Simulation summary

Within r2SCAN+rVV10, one H2O molecule in amorphous phase of SiO₂ (most stable site in a single supercell, center 2.94 Å from the nearest unperturbed host atom, shortest guest–host distance d(H–O) = 2.23 Å, static) (remark: a learned potential made the glass) is found to have a highest harmonic frequency of the guest (host atoms fixed) of 3830 1/cm, a 2nd highest harmonic vibrational wavenumber of the guest in the rigid glass of 3720 1/cm, a 3rd highest harmonic eigenfrequency of the guest with the glass immobilised of 1610 1/cm, a 4th highest harmonic frequency of the guest (host atoms fixed) of 380 1/cm, a 5th highest harmonic frequency of the guest (host atoms fixed) of 320 1/cm and a 6th highest harmonic frequency of the guest (host atoms fixed) of 270 1/cm.